{"compound": "trigonal RhGe₄", "space_group": "P3₁21", "method": "linear response in r2SCAN", "λ_ep (r2SCAN)": 0.59}